Computed values

AlHfB4 (space group P6/mmm, no. 191); r²SCAN; imaginary part of the dielectric constant due to interband transitions at 0.5 eV 7.9; imaginary part of the dielectric constant due to interband transitions at 0.75 eV 9.0; imaginary part of the dielectric constant due to interband transitions at 1 eV 11; imaginary part of the dielectric constant due to interband transitions at 1.25 eV 14; imaginary part of the dielectric constant due to interband transitions at 1.5 eV 18; imaginary part of the dielectric constant due to interband transitions at 2 eV 11
RuNiCa2Ge2 (space group P-4m2, no. 115); r²SCAN; imaginary part of the dielectric constant due to interband transitions at 3 eV 8.8; imaginary part of the dielectric constant due to interband transitions at 5 eV 5.2
SnRuCoMg (space group F-43m, no. 216); r²SCAN; imaginary part of the dielectric constant due to interband transitions at 3 eV 7.2; imaginary part of the dielectric constant due to interband transitions at 5 eV 8.1
ZnAg8Mg2 (space group Imm2, no. 44); r²SCAN; imaginary part of the dielectric constant due to interband transitions at 0.5 eV 105; imaginary part of the dielectric constant due to interband transitions at 0.75 eV 39; imaginary part of the dielectric constant due to interband transitions at 1 eV 19; imaginary part of the dielectric constant due to interband transitions at 1.25 eV 12; imaginary part of the dielectric constant due to interband transitions at 1.5 eV 13; imaginary part of the dielectric constant due to interband transitions at 2 eV 4.6
Rh2NiS4 (space group Imma, no. 74); r²SCAN; imaginary part of the dielectric constant due to interband transitions at 0.5 eV 45; imaginary part of the dielectric constant due to interband transitions at 0.75 eV 40; imaginary part of the dielectric constant due to interband transitions at 1 eV 33; imaginary part of the dielectric constant due to interband transitions at 1.25 eV 25; imaginary part of the dielectric constant due to interband transitions at 1.5 eV 20; imaginary part of the dielectric constant due to interband transitions at 2 eV 14
In3AgSc4 (space group P4/mmm, no. 123); r²SCAN; imaginary part of the dielectric constant due to interband transitions at 3 eV 11; imaginary part of the dielectric constant due to interband transitions at 5 eV 11
Pt2RhCoLa6 (space group R3, no. 146); r²SCAN; imaginary part of the dielectric constant due to interband transitions at 0.5 eV 58; imaginary part of the dielectric constant due to interband transitions at 0.75 eV 47; imaginary part of the dielectric constant due to interband transitions at 1 eV 37; imaginary part of the dielectric constant due to interband transitions at 1.25 eV 29; imaginary part of the dielectric constant due to interband transitions at 1.5 eV 25; imaginary part of the dielectric constant due to interband transitions at 2 eV 16
Ga2MnTi (space group P4/mmm, no. 123); r²SCAN; imaginary part of the dielectric constant due to interband transitions at 3 eV 16; imaginary part of the dielectric constant due to interband transitions at 5 eV 11
La5As4S (space group Immm, no. 71); r2SCAN+rVV10; imaginary part of the dielectric constant due to interband transitions at 0.5 eV 1.0; imaginary part of the dielectric constant due to interband transitions at 0.75 eV 0.37; imaginary part of the dielectric constant due to interband transitions at 1 eV 0.23; imaginary part of the dielectric constant due to interband transitions at 1.25 eV 0.58; imaginary part of the dielectric constant due to interband transitions at 1.5 eV 2.4; imaginary part of the dielectric constant due to interband transitions at 2 eV 7.4
Al2Rh3Zr (space group P4/mmm, no. 123); r²SCAN; imaginary part of the dielectric constant due to interband transitions at 0.5 eV 22; imaginary part of the dielectric constant due to interband transitions at 0.75 eV 25; imaginary part of the dielectric constant due to interband transitions at 1 eV 23; imaginary part of the dielectric constant due to interband transitions at 1.25 eV 20; imaginary part of the dielectric constant due to interband transitions at 1.5 eV 22; imaginary part of the dielectric constant due to interband transitions at 2 eV 21
Zn2AgBa (space group Pmmn, no. 59); r²SCAN; imaginary part of the dielectric constant due to interband transitions at 0.5 eV 71; imaginary part of the dielectric constant due to interband transitions at 0.75 eV 32; imaginary part of the dielectric constant due to interband transitions at 1 eV 23; imaginary part of the dielectric constant due to interband transitions at 1.25 eV 17; imaginary part of the dielectric constant due to interband transitions at 1.5 eV 15; imaginary part of the dielectric constant due to interband transitions at 2 eV 10
Pd5Zn4In (space group P4/mmm); r²SCAN; imaginary part of the dielectric constant due to interband transitions at 3 eV 7.8; imaginary part of the dielectric constant due to interband transitions at 5 eV 7.2